Simulation summary

Within MS0, Sr2AuAl (R3m) (remark: doubtful: it includes the strain energy of another functional's geometry) is found to have an E_f of -0.5 eV/atom.
Within DFT-HSE06, Au4 In1 Sb1 (P2/c, no. 13) is found to have an average DOS within approximately ±0.4 eV of the Fermi level of 0.306 states/eV per atom.
Within DFT-PBEsol, Bi2SeO6 (Ccce) is found to have a lowest Γ-point phonon frequency excluding acoustic modes (imaginary reported as negative) of 56.05 cm^-1.
Within r2SCAN+rVV10, the (101) surface of PdS (P42/mmc) (12.1 Å film) is found to have a calculated direct gap E_g,dir of 0.288 eV. Measurements on PdS (P42/m) find a band gap of 1.6 eV (approximate, n-type).
A substitutional phosphorus impurity at the carbon site (P_{C}) (site 1 of 2) in C3 Nb2 Ta1 (C2/m, no. 12) (1 in 18) was studied in MACE-MPA-0 (machine-learned potential), where its substitutional energy equals 0.8 eV.
Hf1 Mg1 Ni4 (F-43m, no. 216) was studied in N12, where its average DOS within approximately ±0.4 eV of the Fermi level equals 0.725 states/eV per atom.
a (11-20)-oriented B2 C2 Hf1 Sr1 surface (P-3m1, no. 164) (5.9 Å film) was studied in DFT-PBEsol, where its average DOS within approximately ±0.2 eV of the Fermi level equals 0.382 states/eV per atom.
A substitutional germanium impurity at the silicon site (Ge_{Si}) in cerium disilicide (CeSi2) (I4_1/amd, no. 141) (1 in 20) was studied in DFT-r2SCAN, where its average DOS within approximately ±0.4 eV of the Fermi level equals 1.958 states/eV per atom.
Within r2SCAN+SOC, a (100)-oriented Ba1 Pt4 Si4 surface (I4/m, no. 87) (16.9 Å film) (remark: doubtful) is found to have an average DOS within approximately ±0.2 eV of the Fermi level of 0.281 states/eV per atom.
A (110) film of WCr3 (about 8 Å thick, with Fe for the outermost Cr) was studied in DFT-PBEsol, where its average nearest-neighbor distance ⟨d_NN⟩ equals 2.449 Å, its thickness between the outermost atoms equals 6.119 Å and its minimum distance d_min from a substitution site to any atom in the rest of the slab equals 2.414 Å.
a (110)-oriented Cr1 Ga1 Ru1 V1 surface (F-43m, no. 216) (6.3 Å film) was studied in DFT-PBEsol (remark: doubtful), where its magnetization M equals 0.5 Bohr magnetons per atom.
Within v2-sregTM, a (110)-oriented C2 Cr1 Ta1 surface (P4/mmm, no. 123) (10.8 Å film) is found to have a calculated band gap E_g of 0.0 eV.
Within DFT-r2SCAN, a (110)-oriented Ag2 O2 Pd1 surface (C2/m, no. 12) (11.3 Å film) is found to have an E_vac − E_CBM of 5.4 eV.
a (10-10)-oriented Ag1 In3 La3 Rh2 surface (P-62m, no. 189) (13.1 Å film) was studied in DFT-HSE06 (remark: doubtful: it includes the strain energy of another functional's geometry), where its γ_surf equals 1.0 J m⁻².
a (110)-oriented Co1 Pd1 Zn2 surface (P4/mmm, no. 123) (6.2 Å film) was studied in DFT-r2SCAN, where its average DOS within approximately ±0.2 eV of the Fermi level equals 0.433 states/eV per atom, its spin polarization near E_F equals -5.48 % and its maximum atom-resolved spin moment equals 1.620 μ_B.
Within rSCAN, RbGa2F7 (Cmmm) is found to have a conduction-band effective mass of 0.46 m_e.